## CaMg5Cu2 (Immm), (010) surface, 12.3 Å film
r²SCAN+rVV10 results
work function: 3.4 eV

## Mg₅Pd₄Ni (1 1 0) (P4/mmm), 8.5-Å-thick slab
r2SCAN results
work function: 4.0 eV

## SrCaSi₄ (1 0 0) (I-4m2), 10.8-Å-thick slab
HSE06 results
work function: 3.3 eV

## Pt3Ni (Pmmm), (110) surface, 4.4 Å film
r²SCAN+rVV10 results
work function: 5.5 eV

## Hf5NbRu6 (Immm), (001) surface, 6.8 Å film
HSE06 results
work function: 4.4 eV

## CoAu₂CuSn₄ (11-20) (P3m1), 10.3-Å-thick slab
HSE06 results
work function: 4.5 eV

## V2IrC (P63/mmc), (11-20) surface, 4.2 Å film
r2SCAN results
work function: 4.3 eV

## Ti₂CSb (11-20) (R-3m), 4.8-Å-thick slab
rev-vdW-DF2 results
work function: 4.2 eV

## MoPd₁₂ (0 0 1) (Im-3), 3.7-Å-thick slab
WC results
work function: 4.7 eV

## MoPAs (1 1 0) (C2/m), 5.9-Å-thick slab
r2SCAN results
work function: 4.8 eV

## ScSe (11-20) (P-6m2), 12.6-Å-thick slab
HSE06 results
work function: 3.2 eV

## Pd₆CuZn₂ (1 0 0) (Fmmm), 4.0-Å-thick slab
PBEsol results
work function: 5.1 eV